Computed values

[r²SCAN] amorphous In-Ga-Zn-O (In:Ga:Zn = 1:1:2), O vacancy (charge +1; the missing O was bonded to 2 Ga and 1 Zn; nearest metals Ga at 1.9 Å, Zn at 2.3 Å, Ga at 2.4 Å, Zn at 3.1 Å and Ga at 3.5 Å) (remark: not checked against measurements; a learned potential made the glass; this form is never the stable one in HSE06): standard deviation σ of the entire In, Ga and H hyperfine pattern in ESR = 78.3 mT, standard deviation of the full EPR spectrum due to In, Ga and H hyperfine splittings excluding the largest-contributing nucleus = 8.2 mT, effective fraction of the ~160-atom cell over which the spin is delocalised (participation ratio) = 0.046
[HSE06 on r²SCAN geometries] amorphous indium zinc oxide with an atomic In:Zn ratio of 5:1, O vacancy with one H 2.3 Å away (charge 0; as H on metal; the missing O was bonded to 3 In; the metals nearest to the vacant site are In at 1.9 Å, In at 2.1 Å, In at 2.2 Å, In at 2.9 Å and In at 3.3 Å) (remark: not checked against measurements; a learned potential made the glass; it may ionize in a larger cell; this form is never the stable one in HSE06): standard deviation σ of the entire In, Ga and H hyperfine pattern in ESR = 178.4 mT, standard deviation of the full EPR spectrum due to In, Ga and H hyperfine splittings excluding the largest-contributing nucleus = 120.3 mT, effective fraction of the ~170-atom cell over which the spin is delocalised (participation ratio) = 0.067
[r²SCAN] amorphous indium zinc oxide with an atomic In:Zn ratio of 2:1, O vacancy with one H 3.6 Å away (charge 0; as H on metal; the missing O was bonded to 3 In; the metals nearest to the vacant site are In at 2.0 Å, In at 2.0 Å, In at 2.7 Å, In at 3.4 Å and In at 3.5 Å) (remark: not checked against measurements; a learned potential made the glass; it may ionize in a larger cell; this form is never the stable one in HSE06): standard deviation σ of the entire In, Ga and H hyperfine pattern in ESR = 260.8 mT, standard deviation of the full EPR spectrum due to In, Ga and H hyperfine splittings excluding the largest-contributing nucleus = 73.7 mT, effective fraction of the ~170-atom cell over which the spin is delocalised (participation ratio) = 0.055
[HSE06 on r²SCAN geometries] amorphous In-Ga-Zn-O (In:Ga:Zn = 10:1:1), O vacancy holding one H (charge 0; with one electron trapped on metals) (remark: not checked against measurements; a learned potential made the glass; such forms are almost never the stable ones; most sites may ionize in a larger cell; some sites have a separate and much higher structure than the next lower charge's): σ of the entire EPR pattern (In, Ga and H hfs), avg. of 6 sites = 512.6 mT, second-moment width √M2 of the whole EPR spectrum from In, Ga and H hyperfine couplings (lowest of 6 sites) = 267.1 mT, σ of the entire EPR pattern (In, Ga and H hfs), max of 6 sites = 716.5 mT, 1σ dispersion across 6 sites of the root-mean-square width of the complete electron paramagnetic resonance spectrum from In, Ga and H hyperfine couplings = 176.1 mT
[r²SCAN] amorphous indium gallium oxide with an atomic In:Ga ratio of 1:5, O vacancy holding one H (charge 0; as H on metal; the missing O was bonded to 1 In and 2 Ga; nearest metals Ga at 1.9 Å, In at 2.2 Å, Ga at 2.3 Å, Ga at 3.1 Å and Ga at 3.5 Å) (remark: not checked against measurements; a learned potential made the glass; this form is never the stable one in HSE06): standard deviation σ of the entire In, Ga and H hyperfine pattern in ESR = 382.2 mT, standard deviation of the full EPR spectrum due to In, Ga and H hyperfine splittings excluding the largest-contributing nucleus = 23.0 mT, effective fraction of the ~180-atom cell over which the spin is delocalised (participation ratio) = 0.039
[LAK on r²SCAN geometries] amorphous gallium zinc oxide with an atomic Ga:Zn ratio of 5:1, O vacancy with one H 2.9 Å away (charge 0; as H on metal; the missing O was bonded to 3 Ga; the metals nearest to the vacant site are Ga at 1.7 Å, Ga at 1.8 Å, Ga at 2.2 Å, Ga at 3.4 Å and Ga at 3.4 Å) (remark: not checked against measurements; a learned potential made the glass; this form is never the stable one in HSE06): standard deviation σ of the entire In, Ga and H hyperfine pattern in ESR = 97.1 mT, standard deviation of the full EPR spectrum due to In, Ga and H hyperfine splittings excluding the largest-contributing nucleus = 9.8 mT, effective fraction of the ~170-atom cell over which the spin is delocalised (participation ratio) = 0.036
[HSE06 on r²SCAN geometries] amorphous gallium zinc oxide with an atomic Ga:Zn ratio of 2:1, O vacancy (charge +1; the missing O was bonded to 2 Ga and 1 Zn; nearest metals Ga at 1.7 Å, Ga at 1.8 Å, Zn at 2.1 Å, Zn at 3.1 Å and Ga at 3.3 Å) (remark: not checked against measurements; a learned potential made the glass; this form is never the stable one in HSE06): standard deviation σ of the entire In, Ga and H hyperfine pattern in ESR = 69.1 mT, standard deviation of the full EPR spectrum due to In, Ga and H hyperfine splittings excluding the largest-contributing nucleus = 20.0 mT, effective fraction of the ~170-atom cell over which the spin is delocalised (participation ratio) = 0.040